Simulation summary

## MoSmO₄Cl in C2/m, No. 12
r²SCAN results
elastic constant (C44): 11.9 GPa
elastic constant (C55): 32.0 GPa
elastic constant (C66): 5.1 GPa
elastic constant (C15): 9.8 GPa
elastic constant (C25): -4.3 GPa
elastic constant (C35): -4.9 GPa

## UP2O7 in P1
r2SCAN+U results
nearest neighbours (P–O): 1.51 Å
nearest neighbours (U–O): 2.23 Å

## MoN in Pm-3m
r²SCAN results
absorption of a small sphere in water (400 to 700 nm): 11 μm²/μm³
absorption of a small sphere in water (700 to 1350 nm): 4.3 μm²/μm³

## Mg4GaSn4 in I4/mmm
r²SCAN results
nearest neighbours (Ga–Sn): 3.05 Å
nearest neighbours (Mg–Sn): 3.08 Å

## PuIn₂CsCl₆ in P1, No. 1
r2SCAN+rVV10 shifted to the HSE06 gap results
refractive index at 589 nm (at 13° from b): 1.83
refractive index at 589 nm (at 42° from c): 1.86
refractive index at 589 nm (at 33° from a): 1.87

## HfP₂S₆ in R3, No. 146
r2SCAN+rVV10 results
bulk over shear modulus: 1.43
longitudinal sound speed: 3.48 km/s
transverse sound speed: 2.09 km/s
mean sound speed: 2.32 km/s
Debye temperature: 241 K
minimum lattice thermal conductivity: 0.52 W/(m K)

## SnCdPt₆ in P4/mmm, No. 123
r²SCAN results
unscreened plasma energy of free electrons: 4.49 eV
least unscreened plasma energy over polarisations: 4.27 eV
lowest plasmon: 22.48 eV
plasmonic quality −ε1/ε2 at 633 nm: 0.19
sunlight absorbed by an opaque piece: 37 %
daylight through a 10 nm film: 14 %

## C₁₇H₁₅NO₃ in P1̄, No. 2
r2SCAN+rVV10 shifted to the HSE06 gap results
onset of direct absorption at 1 per μm: 3.29 eV
calculated onset above band gap: 0.15 eV
onset of direct absorption at 10 per μm: 3.31 eV
direct absorption at 589 nm: 0.00 per μm
efficiency of an ideal solar cell 0.5 μm thick by direct absorption: 2.2 %

## Fe4CoIr5 in Pmmm
r²SCAN results
remark: metallic, and in good metals electrons carry most of the heat
bulk over shear modulus: 2.24
longitudinal sound speed: 5.08 km/s
transverse sound speed: 2.69 km/s
mean sound speed: 3.00 km/s
Debye temperature: 378 K
minimum lattice thermal conductivity: 1.0 W/(m K)

## Os₂Na₂O₇ in Imma, No. 74
r²SCAN results
states at the Fermi level per eV per atom of its element (Os 5d): 0.59
states at the Fermi level per eV per atom of its element (O 2p): 0.16

## SnZnEu in Pnma, No. 62
r²SCAN results
shear modulus: 35.6 GPa
Young's modulus: 86.5 GPa
Poisson ratio: 0.22
density: 7.49 g/cm³
hydrostatic bulk modulus: 49.7 GPa
universal anisotropy index: 0.34

## In₆IrRh₅ in P2/m, No. 10
r²SCAN results
reflectance (450 nm): 45 %
reflectance (550 nm): 48 %
reflectance (633 nm): 49 %
reflectance (650 nm): 50 %

## La6IrGa2 in Amm2
r²SCAN results
remark: metallic, and in good metals electrons carry most of the heat
bulk over shear modulus: 3.37
longitudinal sound speed: 3.10 km/s
transverse sound speed: 1.43 km/s
mean sound speed: 1.61 km/s
Debye temperature: 155 K
minimum lattice thermal conductivity: 0.35 W/(m K)

## C₁₄H₁₀O₄Sn in P1̄, No. 2
r2SCAN+rVV10 results
distance to the next valence band: 0.01 eV

## Ga₂AgCa₂ in C2/m, No. 12
r²SCAN results
formation energy: -0.46 eV/atom

## Y3Au2Zn3 in Cmcm
r²SCAN results
volume: 21.3 Å³/atom